Calculated properties

1. hexagonal Ta₃CN₂ in P6̄m2, hexagonal, vanadium dopant on a Ta site (next to 6 N), 1 in 12: PBE density of states within about 0.4 eV of the Fermi level 0.414 states/eV per atom
2. tetragonal bismuth oxytelluride in I4/mmm, tetragonal: rSCAN density of states within about 0.4 eV of the Fermi level 0.037 states/eV per atom
3. trigonal MoTiS₃Se in P3m1, trigonal, neutral H interstitial (Hᵢ), 24-atom cell: PBE+D3(BJ) (remark: doubtful: the average over energy may be far from the value at the Fermi level itself, and can even change the other way) density of states within about 0.4 eV of the Fermi level 0.238 states/eV per atom
4. monoclinic Al₂Ga₄SbP₂N₃ in Pm, monoclinic: BLYP density of states within about 0.4 eV of the Fermi level 0.153 states/eV per atom
5. ZrMoS4 in P-6m2, neutral S vacancy (next to 3 Mo), 24-atom cell: PBE+D3(BJ) (remark: doubtful) density of states within about 0.4 eV of the Fermi level 0.343 states/eV per atom
6. orthorhombic Fe₂MoB₄ in Immm, orthorhombic, neutral vacant B site (Va_B) (9-fold site), 35-atom cell: PBEsol density of states within about 0.4 eV of the Fermi level 0.564 states/eV per atom, spin polarisation near the Fermi level -49.31 %, net spin moment of the cell 9.479 μB, largest spin moment on one atom 1.787 μB
7. Ti2TaNbRu4 in R-3m, W substituting for Nb, 1 in 4: LDA density of states within about 0.4 eV of the Fermi level 1.158 states/eV per atom
8. orthorhombic LiB₄Ge in Pmmm, orthorhombic, neutral vacant B site (Va_B) (site 2 of 2), 24-atom cell: AM05 density of states within about 0.4 eV of the Fermi level 0.220 states/eV per atom
9. orthorhombic WNbSSe₃ in Pmm2, orthorhombic, Sb dopant on a Nb site (Sb_Nb) (next to 4 S and 2 Se), 1 in 4: GFN1-xTB (tight binding) (remark: doubtful: it relaxed to a cell whose proportions differ from the given one's by over 8%) density of states within about 0.4 eV of the Fermi level 0.493 states/eV per atom
10. hexagonal Mo₃TiN₄ in P6̄m2, hexagonal, neutral vacant N site (Va_N) (next to 3 Mo and 3 Ti), 32-atom cell: PW91 density of states within about 0.4 eV of the Fermi level 0.476 states/eV per atom
11. hexagonal Ni₂HfSb in P6₃/mmc, hexagonal: PBEsol density of states within about 0.4 eV of the Fermi level 0.590 states/eV per atom
12. B20 RhGe in P213, Sn substituting for Ge, 1 in 16: PBEsol density of states within about 0.4 eV of the Fermi level 0.327 states/eV per atom
13. Ti2Rh3Co3 in P-4m2, Ni substituting for Co (next to 4 Co, 4 Rh and 4 Ti), 8.33% Ni: PBE density of states within about 0.4 eV of the Fermi level 1.162 states/eV per atom, spin polarisation near the Fermi level -17.13 %, net spin moment of the cell 6.429 μB, largest spin moment on one atom 0.817 μB
14. orthorhombic NiFeB₂ in Amm2, orthorhombic, Cu dopant on a Fe site (Cu_Fe), 1 in 6: PBE density of states within about 0.4 eV of the Fermi level 0.424 states/eV per atom, spin polarisation near the Fermi level -10.94 %, net spin moment of the cell 5.647 μB, largest spin moment on one atom 1.173 μB
15. Ta3W5 in Pmmm: SCAN density of states within about 0.4 eV of the Fermi level 0.538 states/eV per atom
16. trigonal WHfCN in P3m1, trigonal, neutral vacant N site (Va_N), 36-atom cell: LAK density of states within about 0.4 eV of the Fermi level 0.389 states/eV per atom
17. B2 FeCo in Pm3̄m, cubic: PBE density of states within about 0.4 eV of the Fermi level 0.657 states/eV per atom, spin polarisation near the Fermi level -54.66 %, largest spin moment on one atom 2.860 μB [observed: ordered moment 2.9 μB (for Fe, ordered alloy, neutron diffraction and magnetometer)]
18. monoclinic Ta₂W₂SeSTe₆ in Pm, monoclinic: WC density of states within about 0.4 eV of the Fermi level 0.443 states/eV per atom, energy of mixing from WTaSeTe3 and WTaSTe3 in the Pm structure 4.126 meV/atom
19. alpha-yttrium dicarbide, neutral vacant Y site (Va_Y), 24-atom cell: r²SCAN density of states within about 0.4 eV of the Fermi level 0.207 states/eV per atom
20. orthorhombic FeNi in Fmmm, orthorhombic, Cu dopant on a Ni site (Cu_Ni) (next to 7 Fe and 5 Ni), 6.25% Cu: PBEsol density of states within about 0.4 eV of the Fermi level 0.966 states/eV per atom, spin polarisation near the Fermi level -32.40 %, net spin moment of the cell 49.43 μB, largest spin moment on one atom 2.591 μB
21. Sn3Si4 in Cm, neutral O interstitial, 42-atom cell: r²SCAN density of states within about 0.4 eV of the Fermi level 0.123 states/eV per atom
22. orthorhombic Ir₂TaZrSi₂ in Pmn2₁, orthorhombic: r²SCAN density of states within about 0.4 eV of the Fermi level 0.446 states/eV per atom
23. orthorhombic NiPd₂Co in Pmm2, orthorhombic: PBE density of states within about 0.4 eV of the Fermi level 1.202 states/eV per atom, spin polarisation near the Fermi level -64.07 %, largest spin moment on one atom 1.933 μB
24. orthorhombic PtZrSiGe in Pmn2₁, orthorhombic: optB88-vdW density of states within about 0.4 eV of the Fermi level 0.400 states/eV per atom
25. Al4B4N7As in Pm, C substituting for N (site 2 of 7), 7.14% C: r2SCAN+rVV10 (remark: doubtful: the k-mesh, or the interpolation on it, may be too coarse) density of states within about 0.4 eV of the Fermi level 0.035 states/eV per atom
26. monoclinic Co₃Pt₂PdO₆ in C2/m, monoclinic: PBEsol (remark: doubtful) density of states within about 0.4 eV of the Fermi level 0.270 states/eV per atom
27. CuRh2Se4 in I41/amd: r²SCAN density of states within about 0.4 eV of the Fermi level 0.452 states/eV per atom
28. LuAu2In in Fm-3m, Ag substituting for Au, 1 in 16: PBE density of states within about 0.4 eV of the Fermi level 0.370 states/eV per atom
29. trigonal Zr₃CN₂ in P3̄m1, trigonal: PBE density of states within about 0.4 eV of the Fermi level 0.282 states/eV per atom
30. trigonal Ga₂CO in P3m1, trigonal: PBE+D3(BJ) density of states within about 0.4 eV of the Fermi level 0.103 states/eV per atom
31. hexagonal molybdenum mononitride in P6₃/mmc, hexagonal, neutral O interstitial (Oᵢ), 32-atom cell: PBE density of states within about 0.4 eV of the Fermi level 0.362 states/eV per atom
32. Ag3Pd in Pm-3m, neutral Pd vacancy, 32-atom cell: PBEsol density of states within about 0.4 eV of the Fermi level 0.282 states/eV per atom